Relaxed structures from a DFT study of Li on In's site in InAl7N8 (Cm)

They can include metastable forms and reference structures, such as a clean host or a free molecule. Learned potentials proposed many of the starting structures, and made any amorphous part.

A periodic cell (Al56In7LiN64, charge +3, atomic moments summing to 0.7 μB), relaxed in r2SCAN with forces of up to 0.23 eV/Å left:
128
Lattice="-10.1702 -6.3149 -0.003 10.1702 -6.3149 0.003 0.0301 -6.3149 10.9582" pbc="T T T"
N -2.963 -9.467 0.012
Al -0.022 -9.506 0.044
N 1.929 -9.467 0.022
In -5.07 -9.449 0.016
Al -5.089 -6.313 0.029
N -3.159 -6.319 0.024
In 0.036 -6.316 0.007
In -5.071 -3.172 0.011
N -2.973 -3.177 0.008
N 1.919 -3.144 0.027
Al 5.011 -6.313 0.149
N 7.012 -6.322 0.053
Al -0.04 -3.113 0.061
N -0.636 -11.018 0.938
Al -2.543 -11.025 0.977
Al 2.544 -10.935 1.028
Al -7.651 -7.978 1.024
N -0.643 -8.017 1.002
Al -2.522 -7.888 0.959
Al 2.543 -7.883 0.972
Al 7.624 -7.947 0.997
N 4.418 -7.809 1.038
N -5.805 -7.749 0.993
N -5.793 -4.871 0.996
N 4.416 -4.816 1.036
Al -2.525 -4.748 0.96
Al 2.539 -4.731 0.972
N -0.646 -4.624 1.005
N -0.679 -1.639 0.969
Al -0.026 -11.079 2.706
Al -5.107 -7.865 2.749
Al -0.01 -7.912 2.75
Al 10.129 -7.881 2.708
N -3.181 -11.069 2.765
N 1.89 -11.036 2.766
N -8.288 -7.907 2.769
N -3.191 -7.873 2.753
N 1.903 -7.91 2.766
Al 5.071 -7.884 2.782
N 6.979 -7.883 2.782
Al -5.103 -4.763 2.753
N -3.19 -4.76 2.757
Al -0.013 -4.721 2.753
N 1.901 -4.717 2.766
Al 5.073 -4.745 2.777
N -0.719 -9.49 3.477
N -5.807 -6.314 3.519
N 4.373 -6.313 3.526
N -0.72 -3.154 3.499
Al -2.607 -9.468 3.643
Al 2.487 -6.312 3.648
Al -2.491 -12.634 3.656
N -0.579 -12.631 3.663
Al 2.479 -12.631 3.658
Al -7.588 -9.474 3.655
N -5.666 -9.462 3.658
Al 2.584 -9.466 3.662
N 4.502 -9.483 3.665
Al 7.564 -9.482 3.655
Al -2.499 -6.317 3.654
N -0.573 -6.319 3.685
In -0.008 -9.489 5.421
In -0.004 -3.15 5.436
In -5.039 -12.63 5.465
N -2.937 -12.631 5.491
Al -0.014 -12.631 5.501
N 1.935 -12.627 5.502
N -8.062 -9.472 5.48
Al -5.079 -9.47 5.493
N -3.125 -9.464 5.507
N 2.105 -9.467 5.486
Al 5.089 -9.473 5.501
N 7.042 -9.483 5.518
In -5.061 -6.313 5.462
N -2.943 -6.315 5.498
Al 0.011 -6.316 5.525
N 1.952 -6.312 5.512
Al -2.512 -14.207 6.436
Al 2.551 -14.204 6.414
Al -2.512 -11.054 6.435
Al 2.548 -11.051 6.417
Al 7.641 -11.06 6.45
Al -7.568 -11.037 6.376
Al -2.53 -7.887 6.442
Al 2.598 -7.899 6.384
N -0.628 -14.104 6.5
N -0.627 -11.157 6.5
N -5.707 -10.935 6.485
N 4.424 -10.932 6.47
N -5.743 -8.01 6.463
N 4.459 -8.007 6.492
N -0.639 -7.765 6.55
N -0.639 -4.875 6.564
Al 0.156 -17.1 8.133
Al 0.152 -8.175 8.117
N -3.152 -14.226 8.247
Al 0.028 -14.148 8.234
Al 0.026 -11.111 8.236
N -8.204 -11.041 8.218
Al -5.053 -11.038 8.223
N -3.151 -11.036 8.245
Al 5.053 -10.943 8.186
Al -5.116 -7.998 8.179
N -3.182 -7.929 8.245
N 1.957 -7.882 8.234
Al 5.115 -7.904 8.229
N 1.958 -14.179 8.251
N 1.956 -11.069 8.254
N 6.986 -11.017 8.251
Al -7.514 -12.613 8.987
N -0.684 -12.63 9.019
N -5.769 -9.499 9.013
N 4.398 -9.441 9.022
Al -2.483 -15.776 9.144
N -5.649 -12.627 9.139
Al -2.571 -12.631 9.136
Al 2.656 -12.625 9.133
Al -2.486 -9.486 9.145
N -0.552 -15.762 9.15
Al 2.544 -15.757 9.155
N 4.699 -12.629 9.152
Al 6.851 -12.631 9.157
N -0.556 -9.496 9.153
Al 2.538 -9.49 9.163
N -9.433 -12.557 10.645
Li 9.164 -12.665 10.924
N -8.196 -12.594 10.877
N 2.197 -12.624 10.952

A periodic cell (Al28In3LiN32, charge +3, net moment 1 μB), relaxed in HSE06 with forces of up to 0.36 eV/Å left:
64
Lattice="-5.0701 6.3149 5.4776 5.0701 6.3149 -5.4776 -5.1002 6.3149 -5.4806" pbc="T T T"
Al -0.073 11.093 -8.276
N -0.742 9.524 -7.45
Al -2.599 9.526 -7.3
Al -2.528 12.63 -7.32
N -0.614 12.63 -7.282
Al -2.601 15.737 -7.299
N -3.166 9.491 -5.461
In -0.025 9.477 -5.525
N 2.068 9.463 -5.479
In -5.074 12.627 -5.504
N -2.972 12.633 -5.482
N -3.169 15.777 -5.46
Al -0.065 6.314 -5.353
N 1.893 6.312 -5.445
Li 4.134 6.288 -5.434
Al -0.03 12.629 -5.448
N -0.736 7.796 -4.48
N -5.747 7.933 -4.546
Al 2.541 7.919 -4.518
N -5.758 10.924 -4.526
Al -2.556 11.086 -4.522
Al -2.557 14.18 -4.52
N -5.758 14.326 -4.527
N -5.782 17.299 -4.524
Al -2.561 8.063 -4.428
N -0.664 11.178 -4.409
Al -5.133 7.845 -2.797
Al 0.145 10.783 -2.846
Al -5.139 10.914 -2.808
Al -5.139 14.345 -2.808
N -3.215 4.713 -2.706
Al -0.045 4.789 -2.722
N 1.858 4.752 -2.722
Al -0.04 7.838 -2.72
N -3.211 7.916 -2.71
N 1.867 7.88 -2.73
N -3.221 11.019 -2.73
N -3.223 14.242 -2.728
N -0.75 6.315 -1.953
N -5.815 9.414 -1.984
Al -7.452 12.64 -2.046
Al -2.527 3.145 -1.815
N -0.598 3.164 -1.827
Al -2.633 6.313 -1.829
Al -2.53 9.486 -1.813
N -0.599 9.466 -1.826
N -5.526 12.628 -1.835
Al -3.326 12.63 -1.825
N -9.365 12.695 -0.396
N -8.191 12.644 -0.162
Al -0.03 3.099 0.023
N -3.161 6.313 0.021
In -5.11 9.464 -0.047
N -3.018 9.474 -0.008
Al -0.041 9.534 0.033
Al -2.514 4.726 0.874
Al -2.516 7.904 0.87
Al -7.646 10.905 1.045
Al -2.538 11.007 0.97
N -5.812 11.151 0.995
N -5.735 7.762 1.075
Al -4.922 8.154 2.641
N -3.11 4.749 2.742
N -3.104 7.893 2.732

A periodic cell (Al28In3LiN32, charge +1, net moment 1 μB), relaxed in HSE06 with forces of up to 0.13 eV/Å left:
64
Lattice="-5.0701 6.3149 5.4776 5.0701 6.3149 -5.4776 -5.1002 6.3149 -5.4806" pbc="T T T"
N -0.906 11.934 -9.662
N -0.906 13.328 -9.661
Al -0.007 11.171 -8.11
N -0.703 9.537 -7.509
Al -2.591 9.485 -7.36
Al -2.59 15.778 -7.36
Al -2.5 12.631 -7.263
N -0.575 12.631 -7.078
N -3.15 9.481 -5.478
In 0.015 9.479 -5.509
In -5.1 12.632 -5.47
N -3.149 15.782 -5.478
N 2.165 9.402 -5.45
N -2.998 12.632 -5.441
Al -2.598 7.842 -4.558
N -0.706 7.805 -4.512
Al 2.426 7.756 -4.543
N -5.729 10.872 -4.497
Al -2.509 11.064 -4.498
Al -2.51 14.199 -4.498
N -5.729 14.391 -4.496
N -0.636 11.132 -4.431
Al -0.037 4.774 -2.785
Al -0.037 7.859 -2.785
N -3.19 4.73 -2.71
N 1.876 4.776 -2.705
N -3.19 7.903 -2.71
N 1.877 7.857 -2.704
Al -5.08 11.019 -2.739
N -3.175 11.031 -2.718
Al -0.009 11.113 -2.67
Al -5.081 14.243 -2.738
N -3.176 14.231 -2.717
Al -5.076 7.776 -2.632
N -0.705 6.316 -1.957
N -5.773 9.411 -2.032
N -0.582 3.177 -1.85
N -5.709 12.631 -1.906
N -0.698 12.631 -1.881
Al -2.505 3.147 -1.832
Al -2.586 6.316 -1.816
Al -2.505 9.486 -1.833
N -0.582 9.456 -1.85
Al -7.638 12.632 -1.82
Al -2.56 12.631 -1.812
Al 0.117 3.356 -0.164
Al 0.117 9.276 -0.163
In -5.054 9.469 -0.032
N -2.904 9.545 0.028
N -8.108 12.631 -0.021
Al -5.229 12.632 -0.041
N -3.327 12.631 -0.046
N -3.093 6.316 0.054
Al -5.054 6.317 0.158
Al -7.668 11.106 0.921
Al -2.644 11.192 0.934
Al -2.524 4.699 0.963
N -5.706 7.816 1.047
Al -2.524 7.933 0.963
N -5.775 11.143 0.965
N -3.157 4.734 2.751
Al -5.08 7.835 2.808
N -3.158 7.9 2.751
Li -4.89 6.314 5.248

A periodic cell (Al28In3LiN32, charge -1, net moment 1 μB), relaxed in HSE06 with forces of up to 0.26 eV/Å left:
64
Lattice="-5.0701 6.3149 5.4776 5.0701 6.3149 -5.4776 -5.1002 6.3149 -5.4806" pbc="T T T"
Al -0.037 11.049 -8.264
N -0.718 9.48 -7.443
Al -2.607 9.476 -7.336
Al -2.516 12.62 -7.31
N -0.593 12.62 -7.277
Al -2.627 15.784 -7.313
N -3.054 6.333 -5.481
Al -0.082 6.312 -5.461
N 1.872 6.306 -5.465
N -3.152 9.484 -5.472
In -0.012 9.48 -5.486
N 2.109 9.456 -5.472
In -5.09 12.633 -5.486
N -2.982 12.629 -5.474
N -3.164 15.78 -5.464
Al -0.028 12.629 -5.425
Al -5.125 15.86 -5.437
Al 2.49 7.845 -4.555
Al -2.581 7.854 -4.562
N -0.679 7.795 -4.475
N -5.766 8.02 -4.459
N -5.74 10.898 -4.492
Al -2.535 11.056 -4.519
Al -2.544 14.213 -4.523
N -5.742 14.326 -4.484
N -5.718 17.349 -4.507
N -0.655 11.162 -4.45
Al -0.019 4.757 -2.757
N -3.185 4.718 -2.709
N 1.903 4.76 -2.736
Al -5.068 7.861 -2.701
N -3.175 7.907 -2.716
Al -0.024 7.883 -2.734
N 1.904 7.867 -2.728
Al -5.101 11.029 -2.733
N -3.184 11.032 -2.717
Al -0.026 11.113 -2.666
Al -5.104 14.224 -2.731
N -3.183 14.22 -2.714
N -0.706 6.312 -1.962
N -5.795 9.444 -1.988
N -0.69 12.642 -1.88
Al -2.505 3.157 -1.839
N -0.579 3.166 -1.839
Al -2.597 6.305 -1.834
Al -2.489 9.475 -1.831
N -0.574 9.468 -1.819
Al -7.648 12.636 -1.791
N -5.693 12.622 -1.843
Al -2.541 12.628 -1.806
Al 0.03 3.149 -0.037
N -3.137 6.312 0.025
In -5.074 9.479 -0.006
N -2.966 9.482 -0.005
Al -7.69 11.1 0.919
Al -2.461 11.079 0.922
Al -2.531 4.721 0.957
N -5.729 7.791 1.013
Al -2.526 7.909 0.953
N -5.776 11.155 0.992
N -3.169 7.887 2.747
N -3.166 4.745 2.754
Al -5.093 7.834 2.791
Li -4.99 6.219 5.381

A periodic cell (Al28In3LiN32, charge -2), relaxed in HSE06:
64
Lattice="-5.0701 6.3149 5.4776 5.0701 6.3149 -5.4776 -5.1002 6.3149 -5.4806" pbc="T T T"
Al -0.045 11.06 -8.262
N -0.722 9.483 -7.436
Al -2.618 9.482 -7.314
Al -2.508 12.629 -7.311
N -0.592 12.63 -7.273
Al -2.618 15.778 -7.314
Li -5.09 6.315 -5.469
N 1.873 6.316 -5.456
N -3.158 9.488 -5.46
In 0 9.47 -5.477
N 2.111 9.461 -5.474
In -5.083 12.63 -5.486
N -2.973 12.629 -5.47
N -3.158 15.771 -5.459
Al -0.074 6.315 -5.444
Al -5.123 9.402 -5.436
Al -0.03 12.629 -5.425
Al -5.123 15.858 -5.436
Al -2.618 7.848 -4.558
Al 2.615 7.857 -4.551
N -0.7 7.793 -4.469
N -5.716 7.939 -4.506
N -5.742 10.933 -4.481
Al -2.539 11.049 -4.513
Al -2.539 14.209 -4.513
N -5.742 14.327 -4.481
N -5.716 17.32 -4.506
N -0.656 11.155 -4.449
Al -5.114 7.885 -2.785
N -3.189 4.72 -2.708
Al -0.023 4.75 -2.737
N 1.901 4.763 -2.728
N -3.188 7.909 -2.707
Al -0.022 7.88 -2.737
N 1.902 7.867 -2.726
Al -5.11 11.033 -2.725
N -3.187 11.035 -2.707
Al -0.028 11.113 -2.659
Al -5.11 14.226 -2.726
N -3.188 14.224 -2.706
N -0.713 6.315 -1.958
N -5.792 9.461 -1.958
N -0.691 12.63 -1.88
Al -2.499 3.163 -1.832
N -0.58 3.167 -1.82
Al -2.611 6.314 -1.832
Al -2.499 9.467 -1.831
N -0.58 9.463 -1.82
Al -7.653 12.63 -1.782
N -5.69 12.629 -1.83
Al -2.536 12.63 -1.793
N -3.138 6.314 0.034
In -5.07 9.475 0.001
N -2.96 9.483 0.004
N -8.113 12.63 -0.004
Al -7.688 11.097 0.919
Al -2.455 11.089 0.925
Al -2.526 4.719 0.962
N -5.726 7.788 1.027
Al -2.526 7.91 0.962
N -5.77 11.152 1.008
N -3.169 4.741 2.759
Al -5.099 7.832 2.818
N -3.17 7.889 2.759

A periodic cell (Al28In3LiN32, charge -1, net moment 1 μB), relaxed in HSE06:
64
Lattice="-5.0701 6.3149 5.4776 5.0701 6.3149 -5.4776 -5.1002 6.3149 -5.4806" pbc="T T T"
Al -0.046 11.059 -8.25
N -0.726 9.483 -7.435
Al -2.619 9.486 -7.316
Al -2.514 12.63 -7.313
N -0.596 12.63 -7.278
Al -2.619 15.774 -7.316
N -2.957 6.315 -5.466
N 1.895 6.315 -5.454
Li 4.882 6.316 -5.471
N -3.166 9.497 -5.46
In -0.003 9.469 -5.478
N 2.109 9.454 -5.465
In -5.089 12.63 -5.488
N -2.981 12.631 -5.476
N -3.166 15.764 -5.46
Al -0.036 6.315 -5.448
Al -5.129 9.418 -5.441
Al -0.036 12.63 -5.428
Al -5.129 15.842 -5.441
N -0.72 7.777 -4.484
N -5.693 7.937 -4.51
Al -2.619 7.932 -4.507
Al 2.618 7.862 -4.545
N -5.747 10.936 -4.477
Al -2.542 11.062 -4.515
N -0.66 11.155 -4.451
Al -2.542 14.199 -4.515
N -5.747 14.324 -4.477
N -5.693 17.323 -4.51
Al -5.116 7.887 -2.772
N -3.191 4.714 -2.694
Al -0.027 4.754 -2.739
N 1.9 4.761 -2.734
N -3.191 7.917 -2.694
Al -0.027 7.877 -2.74
N 1.9 7.869 -2.734
Al -5.109 11.028 -2.725
N -3.185 11.043 -2.705
Al -0.03 11.103 -2.669
Al -5.109 14.232 -2.726
N -3.185 14.217 -2.705
N -0.716 6.315 -1.962
N -5.796 9.462 -1.958
Al -7.64 12.63 -1.866
N -0.671 12.63 -1.877
Al -2.499 3.152 -1.82
N -0.582 3.17 -1.824
Al -2.61 6.315 -1.823
Al -2.499 9.479 -1.82
N -0.582 9.46 -1.824
N -5.706 12.63 -1.814
Al -2.531 12.63 -1.798
N -3.145 6.315 0.034
In -5.073 9.476 0
N -2.961 9.491 0.012
Al -2.452 11.084 0.933
Al -2.529 4.721 0.953
N -5.729 7.791 1.027
Al -2.529 7.91 0.953
Al -7.69 11.014 0.97
N -5.79 11.168 0.994
N -3.171 4.74 2.757
Al -5.1 7.842 2.809
N -3.171 7.891 2.757

A periodic cell (Al28In3LiN32, net moment 2 μB), relaxed in HSE06 with forces of up to 0.11 eV/Å left:
64
Lattice="-5.0701 6.3149 5.4776 5.0701 6.3149 -5.4776 -5.1002 6.3149 -5.4806" pbc="T T T"
Al -0.02 11.065 -8.195
N -0.725 9.49 -7.444
Al -2.617 9.482 -7.32
Al -2.519 12.63 -7.301
N -0.595 12.63 -7.271
Al -2.617 15.778 -7.32
N -2.99 6.315 -5.454
Al -0.05 6.315 -5.455
N 1.889 6.315 -5.46
Al -5.095 9.434 -5.48
N 2.113 9.448 -5.462
N -3.161 9.482 -5.46
In -0.004 9.469 -5.481
In -5.092 12.63 -5.477
N -2.986 12.63 -5.47
Al -5.095 15.826 -5.481
N -3.161 15.777 -5.46
Al -0.03 12.629 -5.42
N -0.707 7.779 -4.481
N -5.713 7.944 -4.477
Al -2.596 7.923 -4.503
Al 2.555 7.853 -4.54
N -5.743 10.908 -4.477
Al -2.54 11.061 -4.517
N -0.658 11.152 -4.459
Al -2.539 14.199 -4.517
N -5.743 14.352 -4.478
N -5.713 17.315 -4.477
N -3.183 4.714 -2.692
Al -0.026 4.757 -2.733
N 1.901 4.763 -2.731
Al -5.09 7.879 -2.718
N -3.183 7.915 -2.692
Al -0.026 7.873 -2.734
N 1.902 7.867 -2.731
Al -5.103 11.025 -2.722
N -3.184 11.04 -2.709
Al -0.028 11.103 -2.686
Al -5.102 14.234 -2.722
N -3.184 14.219 -2.709
N -0.71 6.315 -1.952
N -5.795 9.455 -1.966
Al -7.644 12.63 -1.862
N -0.679 12.63 -1.893
Al -2.496 3.145 -1.818
N -0.578 3.163 -1.826
Al -2.596 6.315 -1.816
Al -2.497 9.485 -1.818
N -0.578 9.466 -1.826
N -5.709 12.63 -1.821
Al -2.539 12.63 -1.811
Li -0.09 12.63 -0.111
N -3.138 6.315 0.038
In -5.074 9.476 -0.003
N -2.957 9.497 0.016
Al -2.516 11.092 0.937
Al -2.53 4.717 0.956
N -5.728 7.792 1.018
Al -2.529 7.913 0.957
Al -7.666 11.021 0.975
N -5.777 11.166 0.997
N -3.171 4.741 2.757
Al -5.098 7.842 2.792
N -3.171 7.889 2.757

A periodic cell (Al28In3LiN32, charge +2), relaxed in HSE06 with forces of up to 0.35 eV/Å left:
64
Lattice="-5.0701 6.3149 5.4776 5.0701 6.3149 -5.4776 -5.1002 6.3149 -5.4806" pbc="T T T"
N -0.984 11.992 -9.594
N -0.98 13.262 -9.597
Al 0.028 11.149 -8.041
N -0.7 9.534 -7.505
Al -2.584 9.479 -7.369
Al -2.584 15.782 -7.369
Al -2.517 12.63 -7.242
N -0.579 12.63 -7.077
N 2.152 9.412 -5.464
N -3.139 9.482 -5.485
In 0 9.49 -5.501
In -5.108 12.632 -5.461
N -3.138 15.779 -5.485
N -3.006 12.631 -5.436
Al -2.576 7.849 -4.56
Al 2.333 7.78 -4.575
N -0.686 7.8 -4.511
N -5.732 10.872 -4.493
Al -2.507 11.068 -4.494
Al -2.506 14.195 -4.495
N -5.731 14.393 -4.493
N -0.637 11.139 -4.425
Al -0.034 4.781 -2.78
Al -0.033 7.852 -2.781
N -3.182 4.731 -2.72
N 1.899 4.78 -2.723
N -3.182 7.899 -2.72
N 1.9 7.851 -2.722
Al -5.077 11.019 -2.739
N -3.174 11.03 -2.72
Al -0.006 11.109 -2.669
Al -5.077 14.242 -2.738
N -3.174 14.232 -2.721
Al -5.041 7.795 -2.565
N -0.7 6.317 -1.953
N -5.77 9.411 -2.031
N -0.575 3.183 -1.853
N -0.576 9.449 -1.853
N -5.707 12.63 -1.908
N -0.697 12.632 -1.87
Al -2.5 3.144 -1.839
Al -2.576 6.315 -1.813
Al -2.501 9.488 -1.839
Al -7.63 12.63 -1.83
Al -2.56 12.631 -1.831
Al 0.146 3.421 -0.191
Al 0.145 9.218 -0.19
Al -5.236 12.631 -0.055
N -3.331 12.63 -0.065
In -5.072 9.458 -0.027
N -2.92 9.533 0.013
N -8.098 12.632 -0.015
N -3.091 6.316 0.051
Al -5.048 6.316 0.166
Al -7.648 11.098 0.916
Al -2.738 11.164 0.902
Al -2.526 4.701 0.961
Al -2.526 7.931 0.961
N -5.757 11.147 0.967
N -5.707 7.809 1.05
N -3.156 4.735 2.75
N -3.157 7.896 2.75
Al -5.077 7.839 2.805
Li -4.842 6.35 5.197

A periodic cell (Al28In3LiN32, charge +4), relaxed in HSE06 with forces of up to 0.19 eV/Å left:
64
Lattice="-5.0701 6.3149 5.4776 5.0701 6.3149 -5.4776 -5.1002 6.3149 -5.4806" pbc="T T T"
Al -0.047 11.097 -8.247
N -0.713 9.527 -7.433
Al -2.566 9.524 -7.285
Al -2.502 12.63 -7.3
N -0.586 12.63 -7.263
Al -2.566 15.737 -7.285
In -0.006 9.481 -5.509
N 2.082 9.453 -5.46
In -5.048 12.63 -5.491
N -2.953 12.63 -5.469
N 1.918 6.315 -5.409
Al -5.116 9.41 -5.425
N -3.152 9.501 -5.447
N -3.152 15.759 -5.447
Al -5.116 15.85 -5.425
Al -0.058 6.315 -5.342
Li 4.005 6.315 -5.295
N -0.742 7.791 -4.468
N -5.737 7.94 -4.503
Al 2.554 7.945 -4.468
N -5.728 10.933 -4.503
Al -2.518 11.108 -4.506
Al -2.518 14.152 -4.506
N -5.728 14.328 -4.502
N -5.737 17.32 -4.503
N -0.632 11.18 -4.396
Al -2.516 8.201 -4.325
Al -5.116 7.848 -2.769
Al 0.169 10.819 -2.82
Al -5.083 10.891 -2.791
Al -5.083 14.369 -2.791
N -3.19 4.698 -2.661
N 1.88 4.749 -2.698
Al -0.018 4.786 -2.695
Al -0.018 7.845 -2.695
N -3.19 7.933 -2.661
N 1.881 7.882 -2.698
N -3.179 11.026 -2.711
N -3.179 14.235 -2.711
Al -7.319 12.63 -2.307
N -5.783 9.419 -1.956
N -0.723 6.315 -1.937
Al -2.489 3.12 -1.772
N -0.563 3.15 -1.804
Al -2.601 6.315 -1.815
Al -2.49 9.511 -1.772
N -0.563 9.481 -1.804
N -5.503 12.63 -1.827
Al -3.276 12.63 -1.794
N -9.386 12.63 -0.412
Al -5.071 6.315 0.042
N -3.127 6.315 0.037
In -5.076 9.464 -0.032
N -2.988 9.492 0.018
Al -2.483 4.709 0.857
Al -2.483 7.921 0.857
Al -2.516 11.001 1.009
N -5.812 11.155 1.009
N -5.702 7.766 1.081
Al -7.586 10.744 1.153
N -3.057 4.732 2.73
N -3.057 7.899 2.73
Al -4.901 8.126 2.658
N -4.815 6.315 4.083

A periodic cell (Al28In3LiN32, charge +4), relaxed in DD-RSH-CAM with forces of up to 0.12 eV/Å left:
64
Lattice="-5.0701 6.3149 5.4776 5.0701 6.3149 -5.4776 -5.1002 6.3149 -5.4806" pbc="T T T"
Al -0.068 11.099 -8.284
N -0.749 9.532 -7.479
Al -2.598 9.531 -7.296
Al -2.521 12.63 -7.311
N -0.606 12.63 -7.293
Al -2.597 15.729 -7.296
In -0.024 9.477 -5.554
N 1.886 6.315 -5.452
N -3.163 9.499 -5.457
N 2.067 9.456 -5.479
In -5.074 12.63 -5.502
N -2.974 12.63 -5.481
Al -0.025 12.63 -5.457
N -3.163 15.761 -5.457
N -3.247 6.315 -5.358
Al -0.076 6.315 -5.354
N -5.752 7.911 -4.563
N -5.752 17.349 -4.563
N -0.725 7.802 -4.479
Al 2.534 7.925 -4.507
N -5.765 10.921 -4.528
Al -2.551 11.099 -4.525
Al -2.551 14.161 -4.525
N -5.765 14.339 -4.528
Al -2.514 8.161 -4.365
N -0.661 11.176 -4.426
Al 0.142 10.746 -2.881
Al -5.139 7.846 -2.807
Al -5.129 10.898 -2.82
Al -5.129 14.362 -2.82
N -3.213 4.702 -2.694
Al -0.029 4.797 -2.717
N 1.871 4.754 -2.725
Al -0.029 7.833 -2.717
N -3.213 7.929 -2.694
N 1.871 7.877 -2.725
N -3.222 11.025 -2.731
N -3.222 14.235 -2.731
Al -7.416 12.63 -2.22
N -0.742 6.315 -1.957
N -5.819 9.413 -2.002
Al -2.523 3.13 -1.801
N -0.596 3.168 -1.828
Al -2.621 6.315 -1.837
Al -2.523 9.5 -1.801
N -0.596 9.463 -1.828
N -5.561 12.63 -1.841
Al -3.338 12.63 -1.829
N -9.382 12.63 -0.218
In -5.094 9.468 -0.076
Al -0.031 3.094 0.025
N -3.152 6.315 0.017
N -3.004 9.49 -0.002
Al -0.032 9.537 0.025
Li -1.053 12.63 -0.044
Al -2.515 4.715 0.849
Al -2.515 7.916 0.849
Al -2.536 11.021 0.971
N -5.795 11.143 0.998
N -5.731 7.77 1.051
Al -7.584 10.785 1.112
Al -4.928 8.199 2.597
N -3.123 4.744 2.744
N -3.123 7.887 2.744

A periodic cell (Al28In3LiN32, charge +3, net moment 1 μB), relaxed in DD-RSH-CAM with forces of up to 0.30 eV/Å left:
64
Lattice="-5.0701 6.3149 5.4776 5.0701 6.3149 -5.4776 -5.1002 6.3149 -5.4806" pbc="T T T"
Al -0.064 11.079 -8.274
N -0.738 9.519 -7.453
Al -2.59 9.525 -7.308
Al -2.527 12.62 -7.311
N -0.609 12.619 -7.273
Al -2.604 15.728 -7.296
Al -5.085 9.448 -5.493
N -3.149 9.498 -5.464
In -0.03 9.48 -5.525
N 2.077 9.452 -5.48
In -5.073 12.626 -5.497
N -2.966 12.631 -5.473
N -3.169 15.77 -5.464
Al -0.078 6.309 -5.358
N 1.895 6.3 -5.447
Al -0.024 12.626 -5.431
N -0.711 7.796 -4.476
Al 2.47 7.893 -4.53
N -5.752 7.984 -4.505
Al -2.559 8 -4.481
N -5.754 10.903 -4.528
Al -2.549 11.081 -4.514
Al -2.557 14.185 -4.512
N -5.757 14.327 -4.529
N -5.779 17.304 -4.516
N -0.657 11.177 -4.397
Al 0.152 10.767 -2.841
Al -5.146 10.912 -2.805
Al -5.152 14.334 -2.807
N -3.212 4.71 -2.719
N 1.853 4.75 -2.727
Al -0.057 4.787 -2.739
Al -5.092 7.834 -2.732
Al -0.047 7.834 -2.718
N -3.196 7.903 -2.725
N 1.87 7.868 -2.733
N -3.23 11.014 -2.728
N -3.232 14.232 -2.723
N -0.742 6.307 -1.951
N -5.815 9.401 -1.994
Al -7.493 12.639 -1.979
Al -2.53 3.147 -1.831
N -0.595 3.158 -1.83
Al -2.622 6.299 -1.837
Al -2.53 9.475 -1.822
N -0.599 9.459 -1.821
N -5.54 12.619 -1.832
Al -3.345 12.622 -1.827
N -9.377 12.926 -0.485
N -8.199 12.697 -0.092
N -3.154 6.302 0.017
In -5.124 9.472 -0.036
N -3.023 9.465 -0.015
Al -0.037 9.536 0.039
Li -0.913 12.568 0.038
Al -2.511 4.719 0.882
Al -2.511 7.897 0.87
Al -7.7 10.975 0.985
Al -2.53 10.987 0.972
N -5.835 11.159 0.988
N -5.73 7.76 1.087
Al -4.903 8.149 2.648
N -3.106 4.741 2.75
N -3.086 7.895 2.721

A periodic cell (Al28In3LiN32, charge +1, net moment 1 μB), relaxed in DD-RSH-CAM with forces of up to 0.20 eV/Å left:
64
Lattice="-5.0701 6.3149 5.4776 5.0701 6.3149 -5.4776 -5.1002 6.3149 -5.4806" pbc="T T T"
N -0.916 11.937 -9.642
N -0.916 13.326 -9.642
Al -0.009 11.175 -8.1
N -0.706 9.538 -7.509
Al -2.592 9.486 -7.366
Al -2.592 15.777 -7.365
Al -2.509 12.632 -7.26
N -0.581 12.631 -7.074
N 2.162 9.403 -5.451
N -3.149 9.483 -5.482
In 0.011 9.48 -5.506
In -5.101 12.631 -5.476
N -3.149 15.78 -5.482
N -2.999 12.632 -5.438
Al -2.588 7.843 -4.559
N -0.7 7.801 -4.508
Al 2.426 7.755 -4.542
N -5.727 10.874 -4.498
Al -2.508 11.067 -4.497
Al -2.507 14.196 -4.497
N -5.727 14.389 -4.498
N -0.637 11.135 -4.431
Al -0.037 4.779 -2.78
Al -0.037 7.854 -2.781
N -3.193 4.732 -2.714
N 1.874 4.776 -2.707
N -3.193 7.901 -2.713
N 1.873 7.858 -2.707
Al -5.081 11.015 -2.74
N -3.177 11.03 -2.719
Al -0.011 11.111 -2.674
Al -5.081 14.248 -2.74
N -3.177 14.232 -2.719
Al -5.079 7.772 -2.622
N -0.715 6.316 -1.96
N -5.776 9.41 -2.031
N -0.584 3.179 -1.85
N -0.584 9.454 -1.85
N -5.703 12.631 -1.902
N -0.696 12.631 -1.889
Al -2.507 3.147 -1.832
Al -2.592 6.316 -1.815
Al -2.507 9.486 -1.832
Al -7.631 12.631 -1.822
Al -2.558 12.631 -1.816
Al 0.128 3.384 -0.179
Al 0.128 9.248 -0.18
In -5.059 9.468 -0.029
N -2.908 9.545 0.027
N -8.093 12.631 -0.022
Al -5.22 12.631 -0.037
N -3.319 12.631 -0.045
N -3.094 6.316 0.057
Al -5.059 6.316 0.155
Al -7.658 11.105 0.918
Al -2.644 11.193 0.936
Al -2.522 4.697 0.963
N -5.707 7.812 1.046
Al -2.522 7.936 0.963
N -5.769 11.147 0.97
N -3.158 4.735 2.75
Al -5.081 7.837 2.803
N -3.157 7.898 2.75
Li -4.89 6.315 5.252
